Calculated properties

## Li₂CaGeO₄ in I4̄2m, F_O center
r2SCAN with HSE06 band edges results
zero-phonon energy for hole capture at a centre of charge -1: 4.20 eV
reorganisation energy λ for hole capture by a centre of charge -1: 1.50 eV
⟨ħω⟩ (h⁺ capture, initial q = -1): 55 meV
lower-bound Huang-Rhys factor for capture of a hole by the defect with charge -1: 27.3
classical hole capture barrier (q = -1): 1.22 eV
Eem (radiative h⁺ capture, initial charge -1): 2.70 eV

## MgZnTe₂ in P4̄m2, Vac_Te center
r2SCAN+rVV10 with HSE06 band edges results
remark: further charges may be stable
zero-phonon energy for hole capture at a centre of charge +1: 1.28 eV
reorganisation energy λ for hole capture by a centre of charge +1: 1.14 eV
⟨ħω⟩ (h⁺ capture, initial q = +1): 18 meV
lower-bound Huang-Rhys factor for capture of a hole by the defect with charge +1: 64.2
classical hole capture barrier (q = +1): 0.00 eV

## Y₃CuSiS₇ in P6₃, P_Si center
r2SCAN with HSE06 band edges results
remark: further charges may be stable
zero-phonon energy for hole capture at a centre of charge -3: 2.50 eV
reorganisation energy λ for hole capture by a centre of charge -3: 0.53 eV
Eem (radiative h⁺ capture, initial charge -3): 1.97 eV
photoluminescence linewidth at 300 K for recombination of a valence-band hole with the defect in charge state -3: 0.41 eV

## C₂H₆O₂ in P2₁2₁2₁, Vac_H center, crystallographic site 4a located at 0.12, 0.12, 0.32
r2SCAN+rVV10 with HSE06 band edges results
zero-phonon line for electron capture in charge state +1: 4.12 eV
relaxation energy for electron capture in charge state +1: 1.91 eV
avg. phonon energy (e⁻ capture at q = +1): 112 meV
classical electron capture barrier for charge state +1: 0.64 eV
vertical emission energy for radiative electron capture by the +1 state: 2.21 eV
FWHM at 300 K of the luminescence from electron capture by a centre of charge +1: 1.10 eV